DFT results

Calculations on MgHgF$_4$ in Cmmm, no. 65 (+1.6% biaxial strain in the (100) plane) with HSE06@PBE yield a calculated smallest direct gap of 4.354 eV.

Calculations on AlBP$_2$ in R3m, no. 160 with HSEsol yield a calculated bandgap energy of 1.07 eV.

Calculations on Co$_4$NiSi$_{10}$ in R$\bar{3}$m, no. 166 (+0.8% biaxial strain in the (10-10) plane) with LDA yield an atomic volume of 12.4 Å3/atom.

Calculations on In6P5As in C222 (-2.4% biaxial strain in the (001) plane) with LDA yield an E$_{strain}$ of 8.734 meV per atom and a mean biaxial stress (tension positive) of -2.358 GPa.